Simulation summary

r2SCAN+rVV10 predicts that monoclinic S1 Se1 Te1 Y2 in Cm, No. 8 (remark: doubtful: it includes the strain energy of another functional's geometry) has an Y2SSe2–Y2STe2 mixing energy (R3m endmembers as reference) of 15.83 meV atom⁻¹.